Computed values

amorphous indium gallium zinc oxide with an atomic ratio of In:Ga:Zn = 1:3:6, O atom (bonded to 1 Ga and 3 Zn; 3.26 Å from the defect) at interstitial H (charge -1; as H on metal; nearest metals In at 1.8 Å, Zn at 1.9 Å, Zn at 2.5 Å, Zn at 3.0 Å and Zn at 3.0 Å); LAK on r2SCAN geometries (remark: such values missed their lab check; a learned potential made the glass; usually not the lowest form at this charge); ¹⁷O QCC (C_Q): -1.75 MHz
regular Sn-Al bond with added 2 H near the interface of amorphous Al2O3 on SnO(001), z = 0.7 Å into SnO, with z = 0 at interface 1; HISS (remark: one site in one model; not checked against measurements); total binding energy with respect to 2 isolated H atoms (positive = stable), with the charge state held at 0: 3.21 eV
ZrO₂ with the tetragonal P42/nmc structure, in-plane lattice fixed to the polar phase's (011) plane at -2% biaxial strain, most stable orientation of this phase; r2SCAN (remark: the same calculation in r2SCAN+rVV10 missed its lab check); energy referenced to the polar Pca21 film: 15.4 meV per formula unit
4H-SiC, Al on the Si site next to O on the C site (Al_Si–O_C), charge-state-specific ground-state geometry; HSE06 (remark: not checked against measurements); shift of the defect formation energy on -1.5% hydrostatic volume change, q = -1, Fermi level pinned at the valence band maximum: 122 meV; shift of the defect formation energy on +1.5% hydrostatic volume change, q = -1, Fermi level pinned at the valence band maximum: -124 meV; ΔE_form (-2% biaxial strain, (001) plane, q = -1, EF at VBM): 126 meV; ΔE_form (+2% biaxial strain, (001) plane, q = -1, EF at VBM): -461 meV; E_form(ε = -1%) − E_form(ε = 0), uniaxial σ ∥ [100], q = -1, EF = EV, lowest-energy orientation: -74 meV; E_form(ε = +1%) − E_form(ε = 0), uniaxial σ ∥ [100], q = -1, EF = EV, lowest-energy orientation: -195 meV